Calculations on Sn substituting for Ni (site 2 of 2) in MgNi4S8 in R-3m (1 in 8) with DFT-r2SCAN (remark: doubtful: it includes the strain energy of another functional's geometry) yield a substitution energy of -0.3 eV.
With DFT-PBEsol, we obtain for the Ni_Au defect in A15 AuZr3 (1 of 8 replaced) a substitution energy of 1.4 eV.
Calculations on Ca substituting for La in NaLaScNbO6 in C2/m (1 in 4) with DFT-PBEsol (remark: doubtful: the cells may differ in a second way, such as a distortion that only some of them made, so their differences needn't come from the stated change) yield a substitution energy of 3.9 eV.
Calculations on the Bi_Sb defect in gallium aluminum antimonide (GaAlSb2) in No. 115 (1 of 16 replaced) with PET-OMat-S (machine-learned potential) yield a substitution energy of 0.5 eV.
Calculations on the Na_K defect (16-fold site) in potassium lithium germanide (K3LiGe4) in No. 62 (1 of 12 replaced) with DFT-PBE (remark: doubtful: it includes the strain energy of another functional's geometry) yield a substitution energy of 0.5 eV.
With SCAN, we obtain for Pb substituting for Na in TlNaF2 in R-3m (1 in 7) (remark: doubtful: it includes the strain energy of another functional's geometry) a substitution energy of 2.3 eV.
With vdW-DF, we obtain for Ag substituting for Ni in NiFeSb in R3m (1 in 8) (remark: doubtful: it includes the strain energy of another functional's geometry) a substitution energy of 1.6 eV.
With DFT-r2SCAN, we obtain for the Zn_Al defect (site 1 of 2) in indium gallium aluminum arsenide (InGaAlAs3) in No. 6 (1 of 4 replaced) a substitution energy of 1.2 eV.
With DFT-PBEsol, we obtain for the C_S defect (4-fold site) in potassium copper sulfide (KCu4S3) in No. 123 (1 of 12 replaced) a substitution energy of 4.2 eV.
Calculations on the Pb_Y defect in magnesium yttrium sulfide (MgY2S4) in No. 141 (1 of 8 replaced) with DFT-PBEsol yield a substitution energy of 5.1 eV.
Calculations on the Br_S defect in ZrHf2S2Se4 in No. 8 (1 of 6 replaced) with DFT (LDA) (remark: doubtful: it includes the strain energy of another functional's geometry) yield a substitution energy of -0.2 eV.
Calculations on Al substituting for Zn (site 4 of 4) in Mg3Zn5O8 in Cm (1 in 10) with r²SCAN+D3(BJ) yield a substitution energy of -2.4 eV.